## chalcopyrite zinc tin phosphide
HSE06 hybrid DFT results
theoretical Eg (direct): 1.74 eV
measured: band gap 1.6 eV (chalcopyrite, direct, approximate value)

## CaAuBi in F-43m, cubic
r2SCAN meta-GGA results
D_calc: 8.99 g/cc
energy relative to the most stable decomposition products: -118 meV/atom
cohesive energy of the solid: 3.41 eV atom⁻¹
density of states at the Fermi energy: 0.094 per eV per atom

## cubic cadmium sulfide in F-43m, cubic
HSEsol results
theoretical bandgap energy: 2.03 eV
measured: band gap 2.42 eV (sphalerite, 298 K)

## VB (vanadium monoboride) in Pnma, orthorhombic
DFT (PBE) results
theoretical bandgap energy: 0.00 eV
measured: VB (Cmcm): band gap 0 eV (metallic, no gap)